| crystal | space group | case | method | remark | lowest Γ-point phonon frequency excluding acoustic modes (imaginary reported as negative) [cm⁻¹] |
|---|---|---|---|---|---|
| La2RhGa4Ge2 | I4/mmm | - | MACE-MPA-0 (machine-learned potential) | - | 62.74 |
| PbCd4S5 | Imm2 | - | PET-MAD-S 1.6 (machine-learned potential) | - | 23.55 |
| tetragonal In5Ta4Zn | P4/mmm | - | GGA-PBEsol | - | -32.61 |
| orthorhombic SrGe4Se4S | Immm | - | PET-OMat-S (machine-learned potential) | - | -121.4 |
| PbGe7 | P-4m2 | - | GGA-PBEsol | - | 35.04 |
| tetragonal PtBaTl2O4 | I-4m2 | - | MACE-MPA-0 (machine-learned potential) | - | -92.58 |
| orthorhombic Ag14CoAl | Cmmm | - | EAM (force field) | - | 62.88 |
| WCoNiCu | Pmmm | - | SevenNet-0 (machine-learned potential) | doubtful: it relaxed to a cell whose proportions differ from the given one's by over 8% | 101.1 |
| tetragonal MnTl2F4 | I4/mmm | - | N12 | - | 25.69 |
| triclinic C16H8N2 | P-1 | at 1 GPa | PET-OMat-S+D3(BJ) (machine-learned potential) | - | 66.77 |
| COTe | R3m | +1% uniaxial strain along [11-20] | optB88-vdW | doubtful: the differences between the cells may be largely numerical noise or rounding | 66.97 |
| cubic Rh3Pu | Pm-3m | +3.6% biaxial strain in the (111) plane | r²SCAN | - | 86.14 |
| orthorhombic Zn6Co5Mn | Cmmm | - | PET-OMat-S (machine-learned potential) | - | 13.37 |
| rhombohedral Pd8PtCa3 | R-3m | - | GGA-PBEsol | - | 63.33 |
| tetragonal calcium titanium trioxide perovskite | - | - | r²SCAN | - | -106.1 |
| tetragonal GaLiGeO4 | I-4 | - | MACE-MPA-0 (machine-learned potential) | - | 196.2 |
| tetragonal Al2InAg3Se6 | I-42d | - | MACE-MPA-0 (machine-learned potential) | - | 23.58 |
| orthorhombic Sn2Si11C | Imm2 | - | PET-OMat-S (machine-learned potential) | - | 51.14 |
| rhombohedral Zn7Se6Te | R3m | - | Stillinger-Weber (force field) | - | 29.23 |
| orthorhombic NiPt6CoMn | Fmm2 | - | PET-OMat-S (machine-learned potential) | - | 93.13 |
| tetragonal Nb2WTaSi4Sb4 | I4mm | - | GGA-PBEsol | - | 96.40 |
| orthorhombic LiK2P | Cmcm | - | r²SCAN | - | 78.04 |
| C5H8F4N2O | C2/c | - | rVV10 | - | 45.31 |
| rhombohedral C4Cl3CoO4Ge | R3 | at 1 GPa | SevenNet-l3i5+D3(BJ) (machine-learned potential) | - | 54.30 |